Ti5Ru4Ag (P4/mmm, No. 123) by DFT (r2SCAN) → E_form -0.62 eV atom⁻¹
Hf2NbC3 (P-3m1) by DFT (r2SCAN) → reflectivity at 450 nm 39 %, reflectivity at 550 nm 37 %, reflectivity at 633 nm 31 %, reflectivity at 650 nm 31 %
LaIn2GaBr6 (R3, No. 146) by r2SCAN+rVV10 → volume per atom 35.7 A^3/atom
Ba3Pd3Au2 (Cmcm, No. 63) by DFT (r2SCAN) → reflectivity at 450 nm 39 %, reflectivity at 550 nm 40 %, reflectivity at 633 nm 41 %, reflectivity at 650 nm 42 %
IrPdSi (Pnma) by DFT (r2SCAN) → Fermi-level DOS projected onto Ir 5d orbitals (per eV per Ir atom) 0.76, Fermi-level DOS projected onto Pd 4d orbitals (per eV per Pd atom) 0.37, Fermi-level DOS projected onto Si 3p orbitals (per eV per Si atom) 0.26
YCuMgTe3 (P2_1/m, No. 11) by r2SCAN+rVV10 → average Bader volume of Y 16.7 Å3, average Bader volume of Cu 14.2 Å3, average Bader volume of Mg 6.6 Å3, average Bader volume of Te 40.5 Å3
La3Pt8Ag (R3m, No. 160) by DFT (r2SCAN) → Vzz(Ag) -1.52 ×10²¹ V/m², Ag quadrupolar asymmetry parameter ηQ 0.00
CaRh2SiP (I4mm, No. 107) by DFT (r2SCAN) → Vzz(Ca) -1.32 ×10²¹ V/m², Ca quadrupolar asymmetry parameter ηQ 0.00, magnitude of e²qQ/h at the Ca site 1.30 MHz, highest zero-field quadrupole resonance frequency of the Ca nuclei 0.279 MHz, Vzz(Rh) -2.03 ×10²¹ V/m², Rh quadrupolar asymmetry parameter ηQ 0.46